Computed values

r2SCAN gives ScAu₈Ga₂ in P1̄ a resistivity–mean free path product along the worst axis of 26.3 ×10⁻¹⁶ Ω m².
r2SCAN gives LiInSnF₆ in P3̄1c a principal EFG component V_zz at the Li site of -0.044 ×10²¹ V/m², a η_Q(Li) of 0.00, a Li quadrupolar coupling magnitude of 0.043 MHz, a highest-frequency Li NQR line of 0.021 MHz, a principal EFG component V_zz at the In site of 3.31 ×10²¹ V/m² and a η_Q(In) of 0.00.